DFT results

PBEsol ΔSCF on r2SCAN+rVV10 geometries predicts that a P atom (bonded to 3 Rh of the surface) of reacted PCl3 (split into P (on Rh) and 3 × Cl (on Rh)) on bare Rh(111) (coverage 1.01 per nm²) (remark: its lab check passed, but had no case like this; other products may be lower) has a P 2p3/2 core-electron binding energy (CEBE) from E$_F$ on a scale anchored to one measured line of 128.72 eV.
LAK on r2SCAN geometries predicts that an O atom (bonded to 2 In, 1 Ga and 1 Zn; 3.23 Å from the defect) at interstitial H (charge +1; as a hydroxyl; nearest metals Ga at 2.4 Å, Zn at 2.6 Å, Zn at 2.8 Å, Ga at 2.8 Å and In at 3.0 Å) in amorphous In-Ga-Zn-O (In:Ga:Zn = 1:1:2) (remark: such values missed their lab check; a learned potential made the glass) has a ¹⁷O quadrupolar coupling constant C_Q of 1.96 MHz.
DFT-PBEsol gives Ag diffusing interstitially in monoclinic zirconium(IV) oxide (path: the lowest for long-range travel, charge +1) (remark: not checked against measurements) a migration barrier E$_m$ of 2.28 eV.
r2SCAN with HSE06 band edges gives As$_\text{Ti}$ in tetragonal lead(II) titanate (remark: this method missed its lab check on levels) a zero-phonon line for hole capture in charge state -1 of 1.58 eV, a d$_{FC}$ (hole capture, initial charge state -1) of 1.02 eV, an average phonon energy for hole capture in charge state -1 of 71 meV, a lower limit of the Huang-Rhys parameter for hole capture at q = -1 of 14.2 and a classical barrier ΔE$_b$ for non-radiative hole capture in the -1 charge state of 0.08 eV.
ωB97M-V/SMD//B3LYP-D4 gives the aqueous oxidation of the Si-Si bond of Si(GeH3)2(OH)-SiH3 (a cluster model of SiGe) by peracetic acid (3 further explicit waters, etchant at 1 mol/L, multistep oxidation) (remark: this method missed its lab check) a Gibbs free energy barrier at 25 °C (largest rise from the reactants or any preceding minimum) of 90.9 kJ mol⁻¹, a log10 of the reaction rate per bond in 1/s from the Eyring equation at 25 °C with 1 M etchant of -3.1 and an Eyring log(k$_2$/M⁻¹ s⁻¹) per bond at 25 °C and infinite dilution of -3.1.
LAK on r2SCAN geometries predicts that an In atom (bonded to 6 O at 2.11 to 2.43 Å) in a-In-Ga-O (cation ratio In:Ga = 3:1) (no defects, quench #1) (remark: such values missed their lab check, which had only other elements; a learned potential made the glass; the sign means little, as η is near 1) has an indium-115 quadrupolar coupling C_Q of -185 MHz.
PBEsol on HSE06 geometries predicts that the N$_\text{O}$–Sn$_\text{Si}$ complex in alpha-quartz silicon(IV) oxide (defect charge 0, electron spin 1/2, point symmetry ~C1) has a combined contribution of all nitrogen atoms to the net spin magnetisation of 0.86 electrons, a combined contribution of all oxygen atoms to the net spin magnetisation of 0.13 electrons, a combined contribution of all silicon atoms to the net spin magnetisation of 0.01 electrons and a combined contribution of all tin atoms to the net spin magnetisation of 0.00 electrons.
PBE0-D3(BJ) predicts that the gas-phase reaction Sn(iPr-amd)2 → Sn(iPr-amd) + iPr-amd (iPr-amd: N,N'-diisopropylacetamidinato) has a smallest Sn-N interatomic distance to the leaving ligand in the reactant of 2.196 Å, a maximum Sn-N distance to the leaving ligand in the reactant of 2.402 Å, a summed Wiberg-Mayer bond order to the departing ligand of 0.94, a q$_{Bader}$(leaving ligand) in the reactant of -0.61 e and an electronic dissociation energy with fragments kept at their geometries in the reactant of 351 kJ mol⁻¹.